First-principles data

the study of a defect (r²SCAN, against HSE06's band edges) predicts that Ti-site Pt in Ti₃HfO₈ (P2/c) has a defect formation enthalpy at mid-gap E_F under the growth conditions most favourable to the defect of 0.65 eV and an E_form (lowest-energy defect site, midgap E_F, growth conditions favouring the defect) of 0.65 eV.
the study of a defect (r²SCAN+rVV10, against HSE06's band edges) gives interstitial Li in AuO (C2/m) a defect formation enthalpy at mid-gap E_F under the growth conditions most favourable to the defect of 1.85 eV and a ΔE_f of the interstitial (E_F at mid-gap, μ of the pure element) of -1.74 eV.
the study of a defect (r²SCAN, against HSE06's band edges) gives Bi-site Pb in V₂Bi₂₄O₄₁ (P222) a defect formation enthalpy at mid-gap E_F under the growth conditions most favourable to the defect of 0.10 eV.
the study of a defect (r²SCAN, against HSE06's band edges) gives interstitial Mg in SnZnAsP (I2₁2₁2₁) a defect formation enthalpy at mid-gap E_F under the growth conditions most favourable to the defect of 1.80 eV and a ΔE_f of the interstitial (E_F at mid-gap, μ of the pure element) of 0.71 eV.
the study of a defect (r²SCAN, against HSE06's band edges) gives interstitial S in zinc-blende CdTe (F-43m) a defect formation enthalpy at mid-gap E_F under the growth conditions most favourable to the defect of 1.63 eV and a ΔE_f of the interstitial (E_F at mid-gap, μ of the pure element) of 1.15 eV.
the study of a defect (r²SCAN, against HSE06's band edges) gives interstitial O in CdHg₃Se₄ (Pmn2₁) a defect formation enthalpy at mid-gap E_F under the growth conditions most favourable to the defect of 1.35 eV and a ΔE_f of the interstitial (E_F at mid-gap, μ of the pure element) of 0.00 eV.
the study of a defect (r²SCAN, against HSE06's band edges) gives interstitial Ag in In₄GeSe₄ (Pa-3) a defect formation enthalpy at mid-gap E_F under the growth conditions most favourable to the defect of 0.44 eV and a ΔE_f of the interstitial (E_F at mid-gap, μ of the pure element) of 0.44 eV.
the study of a defect (r²SCAN, against HSE06's band edges) predicts that Zr-site Cr in Zr₂ON₂ (C2/m) has a defect formation enthalpy at mid-gap E_F under the growth conditions most favourable to the defect of 1.47 eV.